DFT results

* reaction Ti(N(CH3)2)2(Cp)* → Ti(N(CH3)2)2* + (Cp)* on Si-terminated TiSi(210) (axes b < c < a): rev-vdW-DF2 (remark: the saddle has no imaginary mode on a rigid slab; the surface itself rearranges; DFT didn't follow the whole path) Ti-C distance in the transition state (breaking bond) 2.91 Å, net Bader charge on the adsorbate in the transition state -0.20 e, zero-point correction to the forward barrier -0.08 eV
* the reaction TiCpCl3* + H* → TiCl3* + CpH* on N/Ti-terminated TiN(100): rev-vdW-DF2 (remark: the saddle is only one stage's, and another may be higher; DFT didn't follow the whole path) Ti-C distance in the transition state (breaking bond) 2.43 Å, C-H distance in the transition state (forming bond) 1.42 Å, magnitude of the transition state's imaginary frequency (rigid slab) 645 cm-1, net Bader charge on the adsorbate in the transition state -0.80 e, zero-point correction to the forward barrier -0.04 eV
* reaction Ti(cyclo[CCHCHCHCH])* → Ti* + cyclo[CCHCHCHCH]* on Si-terminated C54-TiSi2(111) precovered with 8.8 Si per nm², A = 1.36 nm²: rev-vdW-DF2 (remark: the surface itself rearranges; the saddle is mainly another motion than the bond's breaking) Ti-C distance in the transition state (breaking bond) 4.02 Å, magnitude of the transition state's imaginary frequency (rigid slab) 47 cm-1, net Bader charge on the adsorbate in the transition state 0.12 e, zero-point correction to the forward barrier -0.08 eV
* the reaction Ti(C2H5)(CH3)Cl2* → Ti(CH3)Cl2* + C2H5* on Al-terminated Al3Ti(110): rev-vdW-DF2 Ti-C distance in the transition state (breaking bond) 3.79 Å, magnitude of the transition state's imaginary frequency (rigid slab) 86 cm-1, net Bader charge on the adsorbate in the transition state -1.83 e, zero-point correction to the forward barrier -0.07 eV
* reaction Ti(CH3)CpCl2* + H* → TiCpCl2* + CH4* on Al-terminated γ-TiAl(110): rev-vdW-DF2 (remark: the barrier may be far too high, as the path may not begin at the reactant's lowest pose) Ti-C distance in the transition state (breaking bond) 2.38 Å, C-H distance in the transition state (forming bond) 1.60 Å, magnitude of the transition state's imaginary frequency (rigid slab) 645 cm-1, net Bader charge on the adsorbate in the transition state -1.25 e, zero-point correction to the forward barrier 0.07 eV